[transition-state theory on rev-vdW-DF2//r²SCAN+rVV10 (no better than guessing on published processes)] bare Cu(111) as against amorphous SiO2 with 4.1 × 10¹⁴ OH/cm², initial uptake of Hf(NO3)4 with no inhibitor, P_prec = 10 Pa (remark: this method missed its lab check on sticking probabilities; first steps on ideal surfaces, not a film's selectivity; one patch of a glass that a learned potential made; the slab has a lower form; this approach missed its lab check on selectivity; uptake on Cu(111) may be too high): lg of the substrate-to-substrate uptake rate ratio, Cu(111) divided by SiO2, T = 150 °C = 4.7, lg of the substrate-to-substrate uptake rate ratio, Cu(111) divided by SiO2, T = 250 °C = 5.0, lg of the substrate-to-substrate uptake rate ratio, Cu(111) divided by SiO2, T = 350 °C = 5.2